Simulation summary

isolated K⁰–Sc⁰ atom pair, lowest electronic state found, relative to the separate atoms by scalar-relativistic CCSD(T) (remark: not checked against measurements; less sure, as one determinant describes the pair poorly) => interaction energy ΔE_int at 0.6 Å 532.5 eV